DFT results

With DFT-r2SCAN, we obtain for Sb substituting for Mn in ScMnF5 (C2/c) (1 in 4) a net spin magnetisation per cell of 16 μ_B and a maximum local spin moment of 4.386 μ_B.

With r²SCAN+D3(BJ), we obtain for a two-dimensional crystal of trigonal ordered In$_{0.5}$Ga$_{0.5}$Se (No. 156) (3 layers) a mean NN distance of 2.555 Å, a geometric thickness (center to center of the outermost atoms) of 21.64 Å and an avg. interlayer spacing of 8.286 Å.

With SG4, we obtain for a neutral Ag vacancy in orthorhombic ZnAg$_{2}$Ca$_{3}$ (No. 65) (24-atom cell) a DOS within ~0.4 eV of E$_{F}$ of 0.728 states/eV per atom.

With DFT-PBEsol, we obtain for orthorhombic Al$_{3}$NiPt$_{2}$Ti$_{2}$Hf (No. 38) an isotropic aggregate V$_{S}$ of 2.742 km s⁻¹ and a Debye temperature from elastic constants of 366.5 K.

Calculations on Ru replacing Ni in L12 FeNi$_{3}$ (1 in 24) with DFT-HSE06 yield a DOS within ~0.4 eV of E$_{F}$ of 0.189 states/eV per atom, a degree of spin polarisation around E$_{F}$ of 6.24 %, a net spin magnetisation per cell of 46.88 μ_B and a maximum local spin moment of 3.499 μ_B.

Calculations on the (100) surface of ScNbPt2Sn2 (Pmn21) (4.4 Å film) with HSEsol yield a computed bandgap energy of 0.34 eV.

With MACE-MPA-0 (machine-learned potential), we obtain for N replacing C (next to 3 Nb and 3 Ta) in rhombohedral TaNb$_{2}$VC$_{4}$ (No. 166) (1 in 16) an energy of substitution of -1.04 eV.

Calculations on the (001) facet of orthorhombic CuZr$_{2}$Ge$_{4}$ (No. 63) (5.6 Å film) with DFT-r2SCAN yield a work function of 4.11 eV.

Calculations on monoclinic OsKRbO$_{2}$F$_{4}$ (No. 8) with DFT-r2SCAN (remark: doubtful: two programs disagree under PBEsol) yield a cell volume per atom of 15.6 Å³/atom.

Calculations on Al replacing Ir in CuAu-type IrNb (1 in 16) with OFR2 yield a DOS within ~0.4 eV of E$_{F}$ of 0.777 states/eV per atom.

With DFT-PBEsol, we obtain for triclinic LaSeO$_{3}$F (No. 2) a formation energy of -2.41 eV atom⁻¹.

Calculations on a (10-10) film of Y4PdZn2Al (about 7 Å thick ({211} on the underlying cubic axes), with In for the outermost Al) with DFT-PBEsol yield a mean NN distance of 2.910 Å, a geometric thickness (center to center of the outermost atoms) of 5.998 Å and a distance from a substituent to the closest unsubstituted atom of the slab of 3.113 Å.